| compound | space group | system | method | remark | result |
|---|---|---|---|---|---|
| Hg5Mn2 | #127 | (100) slab, 9.7 Å film | HSE06 hybrid DFT | - | vacuum work function 4.01 eV |
| Ga2NiRuCa | #119 | (100) slab, 8.3 Å film | vdW-DF3-opt1 | - | vacuum work function 4.11 eV |
| SnAu8 | #139 | (100) slab, 8.8 Å film | DFT (PBEsol) | - | γ_surf 1.03 J/m^2 |
| MgYPt2Si2 | P-3m1 | (11-20) surface, 10.5 Å film | DFT (PBEsol) | - | vacuum work function 4.29 eV |
| AgBaSbSe3 | #11 | (001) slab, 9.0 Å film | HSE06 hybrid DFT | doubtful: it includes the strain energy of another functional's geometry | γ_surf 0.26 J/m^2 |
| CoFe7 | #69 | - | PBEsol+DMFT | - | largest long-lived d-shell local moment in the paramagnetic state 0.757 μB; max. instantaneous d moment 1.969 μB |
| VTe2H | #160 | neutral vanadium vacancy defect, 28-atom cell, from the pure elements | r²SCAN+D3(BJ) | - | energy of formation 3.89 eV |
| CuPt2Ti | #139 | Ti-site Ta, 12.5% Ta | r2SCAN meta-GGA | - | average DOS within approximately ±0.4 eV of the Fermi level 0.382 states/eV per atom |
| Heusler SnCo2Mn | - | Sn-site Cu, 1 in 8 | r2SCAN meta-GGA | - | average DOS within approximately ±0.4 eV of the Fermi level 0.596 states/eV per atom; spin polarisation near the Fermi level -10.59 %; total spin moment per cell 43.19 μB; maximum atom-resolved spin moment 3.498 μB |
| CuV3TiTa | #160 | - | SG4 | - | average DOS within approximately ±0.4 eV of the Fermi level 1.194 states/eV per atom |
| Al6CrTi | #123 | - | DFT (PBEsol) | - | average DOS within approximately ±0.4 eV of the Fermi level 0.490 states/eV per atom; spin polarisation near the Fermi level 7.68 %; maximum atom-resolved spin moment 1.768 μB |
| IrSr3N3 | #176 | - | r2SCAN meta-GGA | - | average DOS within approximately ±0.4 eV of the Fermi level 0.585 states/eV per atom |